1. monoclinic C7H6N4Zn (space group C2/c, no. 15): r2SCAN+rVV10 layer-to-layer distance in the crystal 7.09 Å, shortest interlayer contact 2.33 Å
2. monoclinic Ta2RhSe6 (space group C2/m, no. 12): r2SCAN+rVV10 layer-to-layer distance in the crystal 6.28 Å, shortest interlayer contact 3.52 Å
3. monoclinic LaPSe4 (space group P21/m, no. 11): r2SCAN+rVV10 layer-to-layer distance in the crystal 7.34 Å, shortest interlayer contact 3.71 Å
4. monoclinic C8H12N6NiO6 (space group P21/c, no. 14): r2SCAN+rVV10 layer-to-layer distance in the crystal 3.83 Å, shortest interlayer contact 1.86 Å
5. Ag2HgMnCl6 (space group R3): r2SCAN+U+rVV10 layer-to-layer distance in the crystal 5.67 Å, shortest interlayer contact 3.20 Å
6. monoclinic In2S3 (space group Cm, no. 8): r2SCAN+rVV10 layer-to-layer distance in the crystal 9.01 Å, shortest interlayer contact 3.66 Å
7. rhombohedral Ba2NiGa (space group R3m, no. 160): r2SCAN+rVV10 layer-to-layer distance in the crystal 8.65 Å, shortest interlayer contact 4.92 Å
8. monoclinic C6H4CdN4S2 (space group P21/m, no. 11): r2SCAN+rVV10 layer-to-layer distance in the crystal 6.67 Å, shortest interlayer contact 2.68 Å
9. C6H4CuN6O2 (space group P21/m): r2SCAN+rVV10 layer-to-layer distance in the crystal 5.77 Å, shortest interlayer contact 2.23 Å
10. orthorhombic Y7C3OI6 (space group Pmma, no. 51): r2SCAN+rVV10 layer-to-layer distance in the crystal 10.83 Å, shortest interlayer contact 3.82 Å
11. Cu2Sb2S5 (space group C2/m): r2SCAN+rVV10 layer-to-layer distance in the crystal 8.31 Å, shortest interlayer contact 3.39 Å
12. monoclinic NaB(OH)4 (space group P21/c, no. 14): r2SCAN+rVV10 layer-to-layer distance in the crystal 5.15 Å, shortest interlayer contact 1.71 Å